Simulation summary

ordered Sn₀.₁₂₅Ge₀.₂₅Si₀.₆₂₅ (space group Amm2) / DFT (LDA) / mixing enthalpy with respect to Amm2 Ge₃Si₅ and Amm2 Sn₃Si₅: 11.96 meV/atom